DFT results

| formula | symmetry | case | functional | remark | result |
|---|---|---|---|---|---|
| VHf$_2$NbO$_8$ | Cmm2, No. 35 | - | MACE-MPA-0 (machine-learned potential) | - | bulk modulus B 190 GPa |
| GeSb$_2$SeTe$_3$ | - | nanosheet | WC | doubtful | electron affinity 4.80 eV |